DFT results

cubic In4Ge4O13F (F-43m), (210) surface by r2SCAN+rVV10 => surface energy 1.16 J/m2
orthorhombic FePt2TaO8 (Immm), (310) surface by r2SCAN+U (remark: may be polar) => surface energy 1.47 J/m2
cubic HfTi2Mo (F-43m), (100) surface by DFT (PBEsol) => surface energy 2.02 J/m2
rhombohedral SnSe (R3m), (12-32) surface by r2SCAN+rVV10 => surface energy 0.36 J/m2
tetragonal Mg2ZnGa (I4/mcm), (211) surface by r2SCAN meta-GGA => surface energy 0.78 J/m2
monoclinic In2W3O12 (Pm), (012) surface by r2SCAN meta-GGA => surface energy 0.42 J/m2
hexagonal Y4AsSe3 (P63/mmc), (10-10) surface by DFT (PBEsol) => surface energy 0.86 J/m2
PbTa2O6 (Pm), (010) surface by r2SCAN meta-GGA => surface energy 1.06 J/m2
tetragonal HfZrCu (I4mm), (001) surface by r2SCAN meta-GGA => surface energy 1.74 J/m2
Sr3Mg2CdZn3Sb6 (Cm), (102) surface by r2SCAN meta-GGA (remark: perhaps lowered by a distortion) => surface energy 0.48 J/m2
cubic Ga4Si3P4N12 (P-43n), (111) surface by r2SCAN meta-GGA (remark: may be polar) => surface energy 2.33 J/m2
Nd2Zn6PbGe2 (Amm2), (102) surface by r2SCAN meta-GGA => surface energy 0.83 J/m2
Li10Au3Zn4GaAl2As10 (C2), (111) surface by r2SCAN meta-GGA => surface energy 0.53 J/m2
tetragonal Ta2W3Si10 (I4/mmm), (001) surface by r2SCAN meta-GGA => surface energy 2.48 J/m2
monoclinic Nd4Zn12PbSnGe4 (Pm), (10-1) surface by r2SCAN meta-GGA => surface energy 0.95 J/m2
cubic Ag3Ge2Si3P6 (I-43m), (321) surface by r2SCAN meta-GGA (remark: may be polar) => surface energy 1.07 J/m2
cubic LiCa3O (Pm-3m), (100) surface by r2SCAN meta-GGA => surface energy 0.50 J/m2
orthorhombic Pt5Zn4Ga (Pmmm), (011) surface by r2SCAN meta-GGA => surface energy 1.30 J/m2
tetragonal Ta2VB2 (P4/mbm), (301) surface by r2SCAN meta-GGA => surface energy 3.79 J/m2
monoclinic Cs2RbHf3Ge3SbO16 (Pc), (011) surface by r2SCAN meta-GGA (remark: may be polar) => surface energy 0.84 J/m2
cubic Ta7CrFe8Sb8 (F-43m), (110) surface by r2SCAN meta-GGA => surface energy 1.93 J/m2
tetragonal Mg6GeSb (P4/nmm), (001) surface by r2SCAN+rVV10 => surface energy 0.87 J/m2
hexagonal V3B7 (P6/m), (20-21) surface by r2SCAN meta-GGA => surface energy 2.72 J/m2
NaYCd2Te2Se2 (P-3m1), (0001) surface by r2SCAN+rVV10 => surface energy 0.46 J/m2
orthorhombic Sr3AgHBrF3 (Imm2), (017) surface by r2SCAN meta-GGA (remark: may be polar) => surface energy 0.42 J/m2
orthorhombic AgSi2P3 (Cmc21), (100) surface by r2SCAN meta-GGA => surface energy 0.70 J/m2
rhombohedral Zr4Ti4Re (R3), (12-32) surface by r2SCAN meta-GGA => surface energy 1.88 J/m2
monoclinic RbBiMo2O8 (P21/c), (100) surface by r2SCAN meta-GGA => surface energy 0.30 J/m2
rhombohedral Co3Sn3Ge3IrTe6 (R-3), (11-20) surface, spin-paired calculation by r2SCAN meta-GGA (remark: may be polar) => surface energy 0.93 J/m2
monoclinic LiMoOCl2F3 (C2/m), (011) surface by r2SCAN+rVV10 => surface energy 0.14 J/m2
cubic CoSbS (P213), (210) surface, spin-paired calculation by r2SCAN+rVV10 => surface energy 1.28 J/m2
cubic MnAl12 (Im-3), (110) surface by r2SCAN meta-GGA => surface energy 1.28 J/m2